Calculated properties

Crystal & System & Functional & Remark & log10 of the equilibrium fractional coverage of the molecular (non-dissociated) precursor state at 250 °C, ignoring its reactions \\
\hline
methylated amorphous SiO2 (a model of SiOCH), with 2.8 Si-CH3 and 1.4 OH per nm² & H2 adsorbed on a full inhibitor layer of CF3COOH (bound by CF3COOH + OH* → C2O2F3* + H2O; 0.7 per nm²), 1.45 nm² cell, gas at 10 Pa & transition-state theory on r2SCAN+rVV10 & this method missed its lab check on layers' densities and losses; one patch of a glass that a learned potential made; the slab may have a lower form & -6.9 \\